Compound	Symmetry	System	Theory	Remark	Result
Σ9 (110) twist grain boundary in fcc Rh	-	-	PBEsol	not checked against measurements; the cut leaves faces that lie above the crystal's plain ones	work of separation 4.25 J/m²
tungstic oxide	No. 14	Hf substitutional on W (Hf$_{\mathrm{W}}$)	r2SCAN	this charge state isn't settled	local moment on the Hf atom (charge +1, in its PAW sphere) -0.02 μB
baddeleyite-type hafnium dioxide	-	As substitutional on O (As$_{\mathrm{O}}$), on the O site with 3 Hf neighbours at a mean 2.08 Å, net spin 0 μB at charge +5 and 1 μB at charge +4, in a metastable form at charge +4	r2SCAN	it has rearranged away from the named sites; one charge is never the lowest (negative U); such values missed their lab check	emission width at 0 K (electron capture at charge +5) 0.40 eV
surface decomposition of CH$_3$C(CH$_2$)N* to CH$_2$C(CH$_2$)N* + H* on the Si termination of TaSi$_2$(10$\bar{1}$2)	-	-	rev-vdW-DF2	the surface itself rearranges	C-H distance in the transition state (breaking bond) 1.57 Å; magnitude of the transition state's imaginary frequency (rigid slab) 844 cm-1; net Bader charge on the adsorbate in the transition state -2.07 e; zero-point correction to the forward barrier -0.14 eV
clean amorphous InGaZnO$_4$ surface	-	Cl atom (bonded to B, and to Zn of the surface) of intact adsorbed BCl3, coverage 0.86 per nm²	PBEsol ΔSCF on r2SCAN+rVV10 geometries	its lab check passed, but had no case like this; one small patch, and a learned potential made the glass; partly dissociated, with a bond stretched by over 18%; at best metastable, as a reacted form is lower	core-level Cl 2p3/2 binding energy (from the vacuum level of the adsorbate-free surface, calibrated to one measured line) 205.05 eV
wurtzite GaN	P63mc	F on N's site next to a vacancy of Ga, net spin 2 μB at charge +1 and 1 μB at charge 0	r2SCAN + one-dimensional multiphonon theory with HSE06 coupling	the spin is unsure; such values missed their lab check badly, and real capture can be far faster	direct multiphonon capture cross-section at 300 K (hole capture at charge 0) 6.4e-16 cm²
(001)-oriented polar orthorhombic Hf$_{0.5}$Zr$_{0.5}$O$_2$ film (space group Pca2_1) between two short-circuited TiN(110) electrodes	-	8 cation planes thick, ordered alloy, rock-salt TiN strained to fit the film, abrupt single-domain model, polarization counted from cubic fluorite	RPBE on r2SCAN+rVV10 geometries	not checked against measurements	out-of-plane electric field in the film (negative if it opposes the polarization) -5.8 MV/cm
β-Si$_3$N$_4$ (0001) surface with NH$_2$ and NH densities of 6.0 and 6.0 nm⁻², respectively	-	reaction N-H* + GaEt3 → N-GaEt2* + C2H6 (first ligand exchange), 1.50 nm² cell	HSE06-D3(BJ)//r2SCAN+rVV10	not checked against measurements	adsorption energy before reaction (negative if bound) -1.26 eV; reaction energy (from the separated reactants to the separated products) -1.06 eV; reaction energy (from the separated reactants to the separated products, at the best site found) -1.25 eV; reaction energy (from the separated reactants to the adsorbed products, before desorption) -1.34 eV; desorption energy of the gaseous product 0.29 eV